Simulation summary

Ca2SnO4 [Pbam], Na substituting for Sn, 1 in 4 by PET-OMat-S+D3(BJ) (machine-learned potential) → substitution energy 6.51 eV